DFT results

[HSE06] TaCo2Al (P4/mmm): electronic density of states near the Fermi level (within about 0.2 eV) = 0.479 states/eV per atom, average electron speed at the Fermi level = 5.639 10⁵ m/s, G_VRH = 104.7 GPa, isotropic Young's modulus in the Voigt–Reuss–Hill (VRH) scheme = 271.6 GPa, C11 = 333.4 GPa, C12 = 193.9 GPa